When Ir2CdGa (Fm-3m) is calculated with PBEsol, the formation energy is -0.04 eV/atom.

When MgCdZnPbS4 (I-4) is calculated with r²SCAN, the electron effective mass is 0.56 m_e.